| Crystal | Symmetry | Theory | Depth of the other spin channel's band edge below the valence band maximum [eV] | Conduction band edge splitting ΔEc between spin channels [eV] |
|---|---|---|---|---|
| Y₄NiCr₃O₁₂ | #2 | r²SCAN+U | 0.16 | 1.57 |
| V₂O₂(CN₂) | #164 | r2SCAN | 2.00 | 0.86 |
| CuZn(SeO₃)₂ | #14 | r²SCAN+U | 0.02 | 2.55 |
| MgReF6 | R-3 | r2SCAN | 3.87 | 1.62 |